HSE06 predicts that C on N's site next to P on Si's site in β-Si3N4 [P63/m] (charge -1, spin 1/2, on the N site with 3 Si at a mean 1.74 Å, about Cs symmetry, nucleus: C with 1 P at 1.71 Å and 2 Si at 1.78 Å, part of the defect, 1.71 Å from the atom with the most spin) (remark: this charge is never the stable one) has an isotropic ¹³C hyperfine coupling a of -5.67 MHz, an axial ¹³C hyperfine coupling b (A∥ = a + 2b) of 1.92 MHz, a net spin on the atom (in its Voronoi cell) of 0.019 electrons, a net s spin on the atom (in its PAW sphere) of -0.001 electrons and a net p spin on the atom (in its PAW sphere) of 0.006 electrons. RPBE gives titanium nitride (TiN) [Fm-3m, No. 225] (triaxial tension, σ1 = σ2 = σ3) (remark: past the first instability in r2SCAN) a hydrostatic tensile stress (at 6% mean linear strain) of 31.4 GPa, a hydrostatic tensile stress (at 8% mean linear strain) of 36.7 GPa, a hydrostatic tensile stress (at 10% mean linear strain) of 40.3 GPa, a hydrostatic tensile stress (at 12% mean linear strain) of 42.5 GPa, a hydrostatic tensile stress (at 14% mean linear strain) of 43.7 GPa and a hydrostatic tensile stress (at 16% mean linear strain) of 44.1 GPa. r2SCAN predicts that a Ba_Ge center in germanium-I has a Bader charge of the Ba atom (defect charge 0) of 1.15 e, a Bader charge of the Ba atom (defect charge -1) of 1.18 e and a Bader charge of the Ba atom (defect charge -2) of 1.19 e. HSE06 on r²SCAN geometries gives a Zn atom (bonded to 4 O at 1.93 to 2.04 Å) in amorphous oxide of In and Zn in the atomic ratio 1:1 (pristine structure from quench run 3) (remark: such values missed their lab check; a learned potential made the glass) a quadrupole coupling C_Q of ⁶⁷Zn of -16.8 MHz. HSE06-D3(BJ)//r²SCAN+rVV10 gives the reaction O-[C3H9Si]* + Ru(acac)2(CO)2 → O-Ru(acac)(CO)2* + [C3H9Si]acac (Ru(acac)2(CO)2 = bis(acetylacetonato)dicarbonylruthenium) at a full inhibitor layer of (dimethylamino)trimethylsilane (bound by SiMe3(NMe2) + H* → SiC3H9* + C2H7N; 0.7 per nm²) on methyl-functionalized amorphous SiO2 (model of SiOCH) with 2.8 Si-CH3/nm² and 1.4 OH/nm² (A = 1.45 nm² per cell) (remark: not checked against measurements; one patch of a glass that a learned potential made; the slab may have a lower form) a transition-state energy (relative to the separated reactants) of 2.58 eV, an activation barrier (from the adsorbed state) of 3.66 eV, a reaction energy (from the separated reactants to the adsorbed products) of 1.93 eV and a reaction energy (from the separated reactants to the separated products) of 1.71 eV. PBEsol predicts that the band of the antisymmetric deformation of SiH3 bonded to Si (2 modes per cell) at the reacting site after the step SiH2(g) + H* → SiH3* (at a surface Si atom at a step's edge; with very narrow terraces) on H-covered 4H-SiC(000-1) with bilayer steps (2.6 nm² cell) (remark: the product may have lower forms) has a harmonic wavenumber (intensity-weighted mean) of 893 cm-1. ωB97X-D3(BJ) predicts that gaseous Si(GeH3)F3⁺ (doublet, cation of: trifluoro(germyl)silane) has a Si-Ge distance of 2.700 Å, a Si-F distance (center to ligand) of 1.550 Å, a smallest F-Si-F angle of 115 degrees, a largest F-Si-F angle of 116 degrees, a smallest F-Si-Ge angle of 102 degrees and a largest F-Si-Ge angle of 103 degrees. r²SCAN+rVV10 predicts that phenol adsorbed on Ru(0001), with a full layer of H in fcc hollows (molecularly adsorbed at 0.99 per nm²) has a deformation energy of the surface of 0.00 eV, a deformation energy of the adsorbate of 0.00 eV, an interaction energy of the deformed adsorbate and surface of -0.70 eV and a nonlocal dispersion term of the adsorption energy of -0.49 eV. PBE0-D3(BJ)//ωB97X-D3(BJ) predicts that the gas-phase dissociative electron attachment e⁻ + SH(OMe) → SH + OCH3⁻ (remark: not checked against measurements) has a thermochemical threshold energy at 0 K of 1.02 eV. r2SCAN gives an O atom (bonded to 2 Ga and 1 Zn; 3.30 Å from the defect) at interstitial H (charge -1; as H on metal; nearest metals Zn at 1.6 Å, In at 2.1 Å, Zn at 2.8 Å, In at 3.0 Å and Ga at 3.3 Å) in InGaZnO4 in the amorphous state (remark: not checked against measurements; a learned potential made the glass; usually not the lowest form at this charge; without the cell's charged background, about 0.2 eV higher per unit of positive charge; with the core hole its sign may differ) an initial-state O 1s binding-energy shift (relative to its element's mean in the defect-free film) of -0.24 eV and an initial-state O 1s binding-energy shift (relative to the same atom without the defect) of 0.00 eV. harmonic transition-state theory on r²SCAN+rVV10//rev-vdW-DF2 predicts that the reaction CHCHO* + O* → CHCO* + OH* on the Mo(111) surface (remark: the same calculation in rev-vdW-DF2 missed its lab check on barriers) has a log10 of the forward rate constant in s⁻¹ (200 °C, per site at unit coverages) of -0.7, a log10 of the forward rate constant in s⁻¹ (300 °C, per site at unit coverages) of 1.6, a log10 of the forward rate constant in s⁻¹ (400 °C, per site at unit coverages) of 3.3 and a log10 of the backward rate constant in s⁻¹ (300 °C, per site at unit coverages) of 1.6. r2SCAN gives a pair of hydrogen interstitials in copper (Cu) [Fm-3m, No. 225] (108-site supercell, pair separation 3.59 Å, 1 common host neighbor, each H coordinated by 6 Cu) (remark: not checked against measurements) a binding energy (positive if they attract) of -0.045 eV. r²SCAN+rVV10 gives a shorted capacitor of wurtzite AlN (0001) between N-ended WN(0001) electrodes (8 cation planes thick, NiAs-type WN strained to fit the film, abrupt single-domain model) (remark: not checked against measurements; an electrode reconstructed; sensitive to spin) an out-of-plane electric field in the film (negative if it opposes the polarization) of 0.6 MV/cm. harmonic transition-state theory on RPBE//rev-vdW-DF2 predicts that SiH2OCH(CH2N(CH3)2)(CH3)* → SiH2* + dmap* on the Ni/Si-terminated NiSi(111) surface (dmap: 1-dimethylamino-2-propoxide) has a log10 of the forward rate constant in s⁻¹ (200 °C) of 12.2, a log10 of the forward rate constant in s⁻¹ (300 °C) of 12.3, a log10 of the forward rate constant in s⁻¹ (400 °C) of 12.4 and a log10 of the backward rate constant in s⁻¹ (300 °C, per site at unit coverages) of 5.2. transition-state theory on rev-vdW-DF2//r²SCAN+rVV10 gives MoO2Cl2 adsorbed on a full inhibitor layer of benzenethiol (bound by PhSH + OH* → C6H5S* + H2O; 2.7 per nm²), less one molecule per cell, on a-Al2O3 slab with 7.2 surface OH per nm² (A = 1.11 nm² per cell) (remark: not checked against measurements; one patch of a glass that a learned potential made; the slab has a lower form; with estimated vibrations) a Arrhenius activation energy of molecular desorption (400 °C) of 1.04 eV, a log10 of the rate constant of molecular desorption in s⁻¹ (250 °C) of 7.2, a log10 of the rate constant of molecular desorption in s⁻¹ (400 °C) of 9.5 and a log10 of the rate constant of molecular desorption in s⁻¹ (550 °C) of 10.9. PBEsol predicts that the Mo vacancy on Mo/Si-terminated A15 Mo3Si(211) (unreconstructed, termination with the lowest surface energy) (remark: the same calculation in r2SCAN missed its lab check on pure metals' adatoms; this ideal face wouldn't be stable in equilibrium) has a migration barrier (across [01-1]) of 2.04 eV and an activation energy of diffusion, formation plus migration (across [01-1], stoichiometric crystal at 300 °C) of 2.60 eV. r²SCAN+rVV10 predicts that a C atom (bonded to H and 2 C) of gaseous acetylacetone (enol) (Hacac) (isolated molecule) has a bond length C-H of 1.08 Å, a shortest bond length C-C of 1.38 Å and a longest bond length C-C of 1.43 Å. r2SCAN gives diffusion of interstitial N in rhodium (Rh) [Fm-3m, No. 225] (highest-energy TS for 3D migration, N neighbors: 3 Rh) (remark: rough, from a coarse k-mesh) a relaxation volume of 11.4 Å³. HSE06 ΔSCF on r²SCAN+rVV10 geometries predicts that a Zr atom (in C9H24N3Zr; bonded to 3 N, and to 2 O of the surface) of the adsorbed product of the step O-H* + Zr(NEtMe)4 → O-Zr(NEtMe)3* + HNEtMe on hydroxylated monoclinic ZrO2(-111), with 4.5 bridging OH per nm² (coverage 0.75 per nm²) (remark: its lab check passed, but had no case like this; its calibration, in a metal, may not carry over; the product may have lower forms; less sure for a transition metal in a compound) has a core-level Zr 3d5/2 binding energy (from the vacuum level of the adsorbate-free surface, calibrated to one measured line) of 185.27 eV. optB88-vdW//rev-vdW-DF2 gives *SiH3SiH2SiH2 → *SiH2SiH2 + *SiH3 on the Si-terminated (110) facet of Mo5Si3 (remark: the same calculation in rev-vdW-DF2 missed its lab check; a bond is so stretched that an adsorbate may be little more than its pieces) an activation barrier from the adsorbed reactant of 0.12 eV. r²SCAN with HSE06 band edges + a polaron self-interaction correction gives an Al_Pb center in ordered PbZr0.5Ti0.5O3 [R3m, No. 160] (at the 3a Wyckoff position with 9 O nearest neighbours, average distance 2.77 Å) (remark: the host's gap is unsure; this method missed its lab check) a transition level above valence band (+1/0) of 3.17 eV and a transition level below conduction band (+1/0) of 0.70 eV. PBE0-D3(BJ)//ωB97X-D3(BJ) predicts that dissociative ionization of gaseous AlClI into AlCl + I⁺ + 2 e⁻ by electron impact (remark: not checked against measurements) has a thermochemical threshold energy at 0 K of 12.12 eV. r²SCAN+rVV10 gives Y-doped tetragonal (P42/nmc) ZrO2 with Y on 6.25% of cation sites and compensating vacancies on 1.56% of O sites (in-plane lattice fixed to the polar phase's (111) plane at 0% biaxial strain, most stable orientation of this phase, one Zr30Y2O63 special quasirandom structure) (remark: this method missed its lab check) an energy relative to the polar Pca21 film of -0.5 meV per formula unit. harmonic transition-state theory on optB88-vdW//rev-vdW-DF2 predicts that the reaction Hf(HN(CH3)2)(N(CH3)2)(NH)* → Hf(N(CH3)2)(NH)* + HN(CH3)2* on Hf/N-terminated HfN(100) (remark: the same calculation in rev-vdW-DF2 missed its lab check on barriers; the program warned about an electronic state) has a log10 of the forward rate constant in s⁻¹ (200 °C) of 5.4, a log10 of the forward rate constant in s⁻¹ (300 °C) of 6.8, a log10 of the forward rate constant in s⁻¹ (400 °C) of 7.8 and a log10 of the backward rate constant in s⁻¹ (300 °C, per site at unit coverages) of 6.2. ωB97X-D3(BJ) gives gaseous SbOBr⁺ (doublet, cation of: bromooxoantimony) a Sb-O distance of 1.905 Å, a Sb-Br distance of 2.374 Å and a Br-Sb-O angle of 92 degrees. RPBE//rev-vdW-DF2 gives the reaction SiH3* → SiH2* + H* on Ni(111) an activation barrier from the adsorbed reactant of 0.04 eV. transition-state theory on r²SCAN+rVV10 predicts that the etch step (*Si)2(*SiH)GeF + HF(g) → (*Si)(*SiH)GeF2 + *SiH (HF breaking the Ge-Si back bond) on Si0.5Ge0.5(100)-(2×1), with one H on each dimer atom (at a site where one Ge atom starts bonded to F at 1.76, Si at 2.40, Si at 2.41, Si at 2.45 Å, 1.22 nm² cell) (remark: this method missed its lab check on barriers; one random arrangement of the alloy) has a log10 of the rate of crossing the barrier in s⁻¹ (from the gas at 1 Torr, per free site, 25 °C) of -16.9, a log10 of the rate of crossing the barrier in s⁻¹ (from the gas at 1 Torr, per free site, 250 °C) of -8.4, a log10 of the rate of crossing the barrier in s⁻¹ (from the gas at 1 Torr, per free site, 600 °C) of -3.7, a log10 of the rate constant of crossing the barrier in s⁻¹ (from the adsorbed state, 25 °C) of -16.0, a log10 of the rate constant of crossing the barrier in s⁻¹ (from the adsorbed state, 250 °C) of -3.7 and a log10 of the rate constant of crossing the barrier in s⁻¹ (from the adsorbed state, 600 °C) of 2.9. LAK on r²SCAN geometries gives an In atom (bonded to 5 O; 3.50 Å from the defect) at an O vacancy holding two H (charge 0; as two H on metals; the missing O was bonded to 1 In and 3 Zn; nearest metals Zn at 1.9 Å, Zn at 2.1 Å, In at 2.1 Å, Zn at 2.8 Å and Zn at 3.3 Å) in amorphous mixed oxide of indium, gallium and zinc in the atomic proportions 3:1:1 (remark: such values missed their lab check, which had only other elements; a learned potential made the glass; the sign means little, as η is near 1) a quadrupole coupling C_Q of ¹¹⁵In of 276 MHz. HSE06 predicts that an O vacancy with added N near the interface of amorphous SiO2 on amorphous InGaZnO4 (model 2) (1.8 Å into the amorphous SiO2 from interface 2) (remark: one site in one model) has a net spin moment (charge state 0) of 1 μB, a length of the N atom's shortest bond, to Si (charge state 0) of 1.707 Å, an intrinsic atomic orbital (IAO) charge of the N atom (charge state 0) of -0.78 e and a largest Hirshfeld spin of one atom, on N (charge state 0) of 0.80 μB. scalar-relativistic MP2 gives the Zn–Xe pair (neutral atoms, isolated) (lowest-energy state found, with respect to the isolated atoms) (remark: not checked against measurements) an interaction energy (2.8 Å apart) of 0.554 eV, an interaction energy (3 Å apart) of 0.308 eV, an interaction energy (3.25 Å apart) of 0.133 eV, an interaction energy (3.5 Å apart) of 0.044 eV and an interaction energy (3.75 Å apart) of 0.001 eV. r2SCAN gives Au (fcc) sigma-9 (221)[1-10] symmetric tilt boundary containing K (Γ = 1/0.77 atoms/nm²) (remark: this method missed its lab check) a segregation energy from a substitutional site in bulk Au (negative if bound) (most stable site) of -1.01 eV. HSE06 gives substitutional Sc on the Mo site in freestanding 2H-MoTe2 monolayer a highest stable charge of 0.00 e and a lowest stable charge of -2 e.